First-principles data

4H-niobium diselenide (P-6m2, No. 187), Si on the Se site (Si_Se) (site 4 of 4), 3.12% Si; rVV10 (remark: doubtful: the cells may differ in a second way, such as a distortion that only some of them made, so their differences needn't come from the stated change); density of states N(E) averaged over approximately E_F ± 0.4 eV: 0.689 states/eV per atom